compound	method	remark	result
P42/mnm NiF2(110) on Fd-3m Si(110), fit 2	r²SCAN+rVV10 with HSE06 band edges	-	valence band step from Si to NiF2 -2.90 eV; conduction band step from Si to NiF2 1.97 eV
KH(100) (Fm-3m) deposited on GeTe(11-20) (R3m)	r²SCAN+rVV10 with HSE06 band edges	-	valence band step from GeTe to KH -0.998 eV; conduction band step from GeTe to KH 2.80 eV
WS2(0001) (P63/mmc) deposited on CaMg2N2(0001) (P-3m1), lattice match 2	r²SCAN+rVV10 with HSE06 band edges	-	valence band step from CaMg2N2 to WS2 -0.615 eV; conduction band step from CaMg2N2 to WS2 -2.42 eV
GaSb(111)B (F-43m) deposited on BiI3(01-12) (R-3), lattice match 2	r²SCAN+rVV10 with HSE06 band edges	-	valence band step from BiI3 to GaSb 1.73 eV; conduction band step from BiI3 to GaSb 0.346 eV
I41/amd BaCu2O2(001) on P21/c Ca3WO6(001)	r²SCAN+rVV10 with HSE06 band edges	-	valence band step from Ca3WO6 to BaCu2O2 1.61 eV; conduction band step from Ca3WO6 to BaCu2O2 -0.430 eV
Amm2 BaTiO3(100) on F-43m SiC(110)	r²SCAN+rVV10 with HSE06 band edges	-	valence band step from SiC to BaTiO3 -2.02 eV; conduction band step from SiC to BaTiO3 -0.732 eV
Pbcn CaNb2O6(100) on P-4m2 AlGaAs2(100) [zincblende (110)], fit 2	r²SCAN+rVV10 with HSE06 band edges	-	valence band step from AlGaAs2 to CaNb2O6 -1.82 eV; conduction band step from AlGaAs2 to CaNb2O6 1.71 eV
CaS(100) (Fm-3m) deposited on Pb2O3(10-1) (P21/c)	r²SCAN+rVV10 with HSE06 band edges	-	valence band step from Pb2O3 to CaS 0.594 eV; conduction band step from Pb2O3 to CaS 2.00 eV
ZnGa2O4(100) (Fd-3m) deposited on GaAs(100) (F-43m), lattice match 2	r²SCAN+rVV10 with HSE06 band edges	-	valence band step from GaAs to ZnGa2O4 -3.19 eV; conduction band step from GaAs to ZnGa2O4 -0.0811 eV
ZnGa2O4(110) (Fd-3m) deposited on PbF2(110) (Fm-3m)	r²SCAN+rVV10 with HSE06 band edges	-	valence band step from PbF2 to ZnGa2O4 -0.193 eV; conduction band step from PbF2 to ZnGa2O4 -1.20 eV
ZnTe(111)B (F-43m) deposited on Al2O3(0001) (R-3c), lattice match 2	r²SCAN+rVV10 with HSE06 band edges	-	valence band step from Al2O3 to ZnTe 2.52 eV; conduction band step from Al2O3 to ZnTe -3.64 eV
TlBiTe2(10-14) (R-3m) deposited on BaSnO3(100) (Pm-3m)	r²SCAN+rVV10 with HSE06 band edges	-	valence band step from BaSnO3 to TlBiTe2 2.23 eV; conduction band step from BaSnO3 to TlBiTe2 -0.162 eV
BaTe(100) (Fm-3m) deposited on TiO2(101) (I41/amd)	r²SCAN+rVV10 with HSE06 band edges	-	valence band step from TiO2 to BaTe 3.18 eV; conduction band step from TiO2 to BaTe 1.63 eV
PbZrO3(100) (Pbam) deposited on CuInSe2(110) (I-42d)	r²SCAN+rVV10 with HSE06 band edges	-	valence band step from CuInSe2 to PbZrO3 -0.819 eV; conduction band step from CuInSe2 to PbZrO3 1.97 eV
Pnma Ca2Ge(001) on R-3m Ba2PCl(01-12), fit 2	r²SCAN+rVV10 with HSE06 band edges	-	valence band step from Ba2PCl to Ca2Ge 2.07 eV; conduction band step from Ba2PCl to Ca2Ge 0.950 eV
AlSb(100) (F-43m) deposited on Sr3P4(100) (Fdd2)	r²SCAN+rVV10 with HSE06 band edges	-	valence band step from Sr3P4 to AlSb 0.453 eV; conduction band step from Sr3P4 to AlSb 0.506 eV
Immm Li2PdO2(001) on P42/mnm SnO2(101), fit 2	r²SCAN+rVV10 with HSE06 band edges	-	valence band step from SnO2 to Li2PdO2 1.34 eV; conduction band step from SnO2 to Li2PdO2 1.74 eV
RbLuSe2(10-14) (R-3m) deposited on Al2O3(0001) (R-3c), lattice match 2	r²SCAN+rVV10 with HSE06 band edges	-	valence band step from Al2O3 to RbLuSe2 2.42 eV; conduction band step from Al2O3 to RbLuSe2 -3.12 eV
AlGaAs2(100) (P-4m2) [zincblende (110)] deposited on HoN(100) (Fm-3m)	r²SCAN+rVV10 with HSE06 band edges	4f levels left out	valence band step from HoN to AlGaAs2 0.514 eV; conduction band step from HoN to AlGaAs2 1.43 eV
BAs(110) (F-43m) deposited on Ag3PS4(100) (Pmn21), lattice match 2	r²SCAN+rVV10 with HSE06 band edges	-	valence band step from Ag3PS4 to BAs 1.17 eV; conduction band step from Ag3PS4 to BAs 0.626 eV
SrY2O4(100) (Pnma) deposited on MoSe2(0001) (P63/mmc)	r²SCAN+rVV10 with HSE06 band edges	-	valence band step from MoSe2 to SrY2O4 0.0535 eV; conduction band step from MoSe2 to SrY2O4 3.95 eV
AgLaOS(001) (P4/nmm) deposited on Te2O5(100) (P21)	r²SCAN+rVV10 with HSE06 band edges	-	valence band step from Te2O5 to AgLaOS 1.68 eV; conduction band step from Te2O5 to AgLaOS 0.743 eV
PtGeSe(010) (Pca21) deposited on Cs2P3(111) (Fmmm)	r²SCAN+rVV10 with HSE06 band edges	-	valence band step from Cs2P3 to PtGeSe -0.455 eV; conduction band step from Cs2P3 to PtGeSe -0.946 eV
BeO(11-20) (P63mc) deposited on NaF(100) (Fm-3m)	r²SCAN+rVV10 with HSE06 band edges	-	valence band step from NaF to BeO 2.85 eV; conduction band step from NaF to BeO 3.61 eV